Computed values

Compound  Space group  System  Theory  Result
Zn7CaO8  P3m1  S(O) (site 1 of 4), with 6.25% sulfur  HSE06  lattice constant a 6.760 angstrom; unit-cell parameter c 5.279 angstrom; mean dopant–neighbour distance over the 4 closest atoms 2.342 angstrom; change in cell volume per atom 3.440 %
Si3C4  Imm2  N(C) (site 6 of 8), with 12.5% nitrogen  r²SCAN  lattice constant a 2.883 angstrom; length of lattice vector b 3.007 angstrom; unit-cell parameter c 31.45 angstrom; mean dopant–neighbour distance over the 4 closest atoms 2.022 angstrom; change in cell volume per atom -0.714 %
In3N2As  P3m1  P(As) (site 2 of 2), 1 of 6 replaced  r²SCAN  lattice constant a 3.750 angstrom; unit-cell parameter c 18.86 angstrom; mean dopant–neighbour distance over the 4 closest atoms 2.485 angstrom; change in cell volume per atom -0.583 %
Hg4BeTe5  -  (010)-oriented slab, ~9 Å thick, indexed on the ordered crystal's axes  GGA-PBEsol  lattice constant a 10.95 angstrom; length of lattice vector b 14.77 angstrom; ⟨dNN⟩ 2.622 angstrom; separation of the outermost nuclei along the surface normal 7.380 angstrom
Sn2CdPb3S6  P-1  -  GGA-PBEsol  lattice constant a 4.101 angstrom; length of lattice vector b 8.195 angstrom; unit-cell parameter c 9.132 angstrom
AlTi2  P-62m  -  r²SCAN  lattice constant a 5.043 angstrom; unit-cell parameter c 4.543 angstrom
PdPt4Fe5  C2/m  -  GGA-PBEsol  lattice constant a 13.60 angstrom; length of lattice vector b 3.798 angstrom; unit-cell parameter c 5.307 angstrom
CuNiMg2  Fm-3m  -  r²SCAN  lattice constant a 6.128 angstrom; density 4.932 g/cc; ⟨dNN⟩ 2.653 angstrom; min. internuclear distance 2.653 angstrom
WSnCu6Se8  I-4m2  Zn(Cu), 1 of 12 replaced  GGA-PBEsol  lattice constant a 7.949 angstrom; unit-cell parameter c 11.23 angstrom; mean dopant–neighbour distance over the 4 closest atoms 2.458 angstrom; change in cell volume per atom 1.096 %
Sn2La6Te3S  P-1  Hf(La) (next to 2 S, 1 Sn and 3 Te), 1 of 18 replaced  r²SCAN  lattice constant a 4.532 angstrom; length of lattice vector b 9.166 angstrom; unit-cell parameter c 10.17 angstrom; change in cell volume per atom -1.166 %
LaBaTe2  R3m  -  GGA-PBEsol  lattice constant a 4.538 angstrom; unit-cell parameter c 24.65 angstrom
KHBrI  Pm  Cl(I), 1 of 8 replaced  HSE06  lattice constant a 4.884 angstrom; length of lattice vector b 4.688 angstrom; unit-cell parameter c 6.991 angstrom; average distance from the dopant site to its nearest neighbor 1.833 angstrom; change in cell volume per atom -3.292 %